First-principles data

Y4CuAg3Se8 (yttrium copper silver selenide) in #156 | MACE-MPA-0 (machine-learned potential) | Voigt–Reuss–Hill shear modulus 16.26 GPa | polycrystalline Young's modulus (Hill) 44.27 GPa | C11 86.47 GPa | C12 40.66 GPa | C13 36.29 GPa | C33 79.38 GPa
Ta-Nb-Fe compound Ta2Nb3Fe in #8 | r²SCAN+rVV10 (remark: doubtful: it includes the strain energy of another functional's geometry) | mixing energy relative to Ta5Fe and Nb5Fe in the C2/m structure 16.59 meV atom⁻¹
MgLa2 in I4/mmm, Y substituting for La, 1 in 18 | HSE06 | density of states N(E) averaged over approximately EF ± 0.4 eV 0.993 states/eV per atom
BaIrSbO6 in #149 | vdW-DF-cx | total magnetic moment per atom 0.22 μ_B/atom
(001) Sc2RhGeSi surface in #12, film thickness 8.4 Å | vdW-DF3-opt1 (remark: doubtful: it includes the strain energy of another functional's geometry) | surface energy 1.52 J/m2
Ca2S (calcium sulfide) in #166, neutral missing S atom (V_S), calculated in a cell of 24 atoms | r2SCAN | density of states N(E) averaged over approximately EF ± 0.4 eV 0.466 states/eV per atom
Sr-Y-Pt compound Sr3YPt8 in #8, neutral missing Pt atom (V_Pt) (site 4 of 4), 36-atom cell, chemical potentials of the pure elements | r2SCAN | defect formation energy 2.14 eV
gallium(III) arsenate (GaAsO4) in #20, (110) face, film thickness 5.0 Å | HSE12s | ionization potential (IP) 10.00 eV
Ni-Co-Al-Ru compound Ni6Co8AlRu in #139 | PET-OMat-S (machine-learned potential) | θD from the mean sound velocity 475.2 K
Ca4IrO6 in R-3c, Mg substituting for Ca (6-fold site), 1 in 16 | PBEsol | calculated largest gap near EF 2.541 eV | calculated energy separation between the highest filled and lowest empty states 0.000 eV
Lu4C3 (lutetium carbide) in #220 | PET-OMat-S (machine-learned potential) | C11 67.62 GPa | C12 118.1 GPa | C44 49.35 GPa | max. Γ phonon freq. (computed cell) 535.7 cm-1
hashemite (barium chromate(VI)), Cr-site W (W_Cr), 1-in-8 replacement | HSE06 | lattice parameter a 9.066 Å | b-axis lattice constant 5.684 Å | length of lattice vector c 7.393 Å | ⟨d⟩ from the doped site to its 4 NNs 1.768 Å | change in average atomic volume 1.734 %
V-Mo-Ru compound V3Mo2Ru in #123, (110) face, film thickness 6.4 Å | PBEsol | surface energy 3.09 J/m2
Pd-Au compound PdAu6 in #123 | HISS | density of states N(E) averaged over approximately EF ± 0.4 eV 0.212 states/eV per atom
Al6P2AsSb3 in #156, neutral antisite P on the As sublattice (P_As), 48-atom cell, chemical potentials of the pure elements | HSE06 (remark: doubtful: it includes the strain energy of another functional's geometry) | defect formation energy -0.02 eV
Sc4InSe6 (scandium indium selenide) in #11, In-site Pb (Pb_In), 1-in-4 replacement | BEEF-vdW (remark: doubtful: it includes the strain energy of another functional's geometry) | substitution energy E_sub 0.07 eV
Hf6MnAsP in #174 | LDA (remark: doubtful: it includes the strain energy of another functional's geometry) | formation enthalpy -0.71 eV per atom
akimotoite (magnesium metasilicate) in #148, Mg-site Se (Se_Mg), 1-in-14 replacement | r2SCAN | substitution energy E_sub 9.31 eV
NiGeO3 in R-3, (0001) surface, 9.1 Å film | r²SCAN+rVV10 | CBM depth below vacuum 3.50 eV
AuCu in Pmma, Ga substituting for Au, 1 in 16 | r²SCAN+SOC | density of states N(E) averaged over approximately EF ± 0.4 eV 0.288 states/eV per atom
Mo-Co-Pt compound MoCo2Pt in #119, (100) face, film thickness 5.5 Å | r2SCAN | density of states N(E) averaged over approximately EF ± 0.2 eV 0.833 states/eV per atom | spin polarization P close to the Fermi level -33.72 % | largest local spin magnetic moment μ_spin 1.997 Bohr magnetons
Hf2TiPt9 in P4/mmm, neutral Pt-on-Hf antisite, 48-atom cell | optPBE-vdW | density of states N(E) averaged over approximately EF ± 0.4 eV 0.432 states/eV per atom
IrCo2Ga in F-43m, Mn substituting for Co (next to 4 Co and 4 Ir), 1 in 16 | PBEsol (remark: doubtful) | net spin magnetization integrated over the cell 27.62 Bohr magnetons
LuPd2Si2 (lutetium palladium silicide) in #139, Pd-site Pt (Pt_Pd), 1-in-10 replacement | optB88-vdW | density of states N(E) averaged over approximately EF ± 0.4 eV 0.475 states/eV per atom